Calculated properties

formula; system; functional; remark; result
gaseous HfS2; name: hafnium disulfide; r2SCAN-D4//ωB97X-D3(BJ); not checked against measurements; "IP_vert 8.35 eV; adiabatic IP 8.06 eV; E(neutral) − E(anion) with both at the neutral equilibrium geometry 2.42 eV; electron affinity (adiabatic) 2.46 eV; VDE of the anion 2.65 eV"
gaseous BiF5; name: bismuth pentafluoride; r2SCAN-D4//ωB97X-D3(BJ); "not checked against measurements; an electronic state is unsure"; IP_vert 13.93 eV
gaseous SiMe(OEt); name: ethoxo(methyl)silicon; CCSD(T)//ωB97X-D3(BJ); not checked against measurements; "IP_vert 8.36 eV; adiabatic IP 7.89 eV"
gaseous BCl2(NMe2); name: dichloro(dimethylamino)borane; PBE0-D3(BJ)//ωB97X-D3(BJ); -; IP_vert 9.40 eV
gaseous InEtCl; name: chloro(ethyl)indium; B2GP-PLYP-D3(BJ)//ωB97X-D3(BJ); not checked against measurements; "IP_vert 7.70 eV; adiabatic IP 6.82 eV; E(neutral) − E(anion) with both at the neutral equilibrium geometry 1.60 eV; electron affinity (adiabatic) 2.02 eV; VDE of the anion 2.23 eV"
gaseous SiFI2; name: fluorodiiodosilyl radical; ωB97M-V//ωB97X-D3(BJ); not checked against measurements; "IP_vert 8.45 eV; E(neutral) − E(anion) with both at the neutral equilibrium geometry 2.24 eV; electron affinity (adiabatic) 3.23 eV; VDE of the anion 3.70 eV"
gaseous Zr(NH2)2; name: diamidozirconium; CCSD(T)//ωB97X-D3(BJ); "not checked against measurements; a ground state's spin is unsure; not a one-electron transition, so may not be a spectrum's first strong band"; IP_vert 6.26 eV
gaseous Si(CF3)Cl2; name: dichloro(trifluoromethyl)silicon; CCSD(T)//ωB97X-D3(BJ); not checked against measurements; "IP_vert 9.42 eV; adiabatic IP 8.24 eV; E(neutral) − E(anion) with both at the neutral equilibrium geometry 2.15 eV; VDE of the anion 3.88 eV"
gaseous ZrCl(OMe); name: chloro(methoxo)zirconium; r2SCAN-D4//ωB97X-D3(BJ); "not checked against measurements; a ground state's spin is unsure; not a one-electron transition, so may not be a spectrum's first strong band"; IP_vert 6.84 eV
gaseous B(vinyl)Cl2; name: dichloro(vinyl)borane; r2SCAN-D4//ωB97X-D3(BJ); not checked against measurements; "IP_vert 10.51 eV; adiabatic IP 9.87 eV; E(neutral) − E(anion) with both at the neutral equilibrium geometry 0.55 eV; electron affinity (adiabatic) 0.89 eV; VDE of the anion 1.05 eV"
gaseous PtMe; name: methylplatinum; B2GP-PLYP-D3(BJ)//ωB97X-D3(BJ); not checked against measurements; IP_vert 8.97 eV
gaseous Si(O)MeF; name: fluoro(methyl)oxosilicon; B2GP-PLYP-D3(BJ)//ωB97X-D3(BJ); not checked against measurements; "IP_vert 11.07 eV; adiabatic IP 10.51 eV; electron affinity (adiabatic) 0.73 eV; VDE of the anion 1.77 eV"
gaseous PdCp(NH2); name: amido(cyclopentadienyl)palladium; PBE0-D3(BJ)//ωB97X-D3(BJ); not checked against measurements; "IP_vert 7.36 eV; adiabatic IP 6.99 eV; E(neutral) − E(anion) with both at the neutral equilibrium geometry 0.90 eV; adiabatic electron affinity (rearranged anion) 1.57 eV"
gaseous SiF(NHMe); name: fluoro(methylamido)silicon; r2SCAN-D4//ωB97X-D3(BJ); not checked against measurements; "IP_vert 9.20 eV; adiabatic IP 8.78 eV"
gaseous Rh(OMe)2; name: dimethoxorhodium; B2GP-PLYP-D3(BJ)//ωB97X-D3(BJ); not checked against measurements; "IP_vert 8.50 eV; adiabatic ionisation potential (AIP) for forming the rearranged cation 6.85 eV; E(neutral) − E(anion) with both at the neutral equilibrium geometry 1.04 eV; adiabatic electron affinity (rearranged anion) 1.79 eV; anion VDE (rearranged anion structure) 2.20 eV"
gaseous VH; name: vanadium monohydride; B2GP-PLYP-D3(BJ)//ωB97X-D3(BJ); not checked against measurements; "IP_vert 6.91 eV; adiabatic IP 6.90 eV; E(neutral) − E(anion) with both at the neutral equilibrium geometry 0.49 eV; electron affinity (adiabatic) 0.52 eV; VDE of the anion 0.55 eV"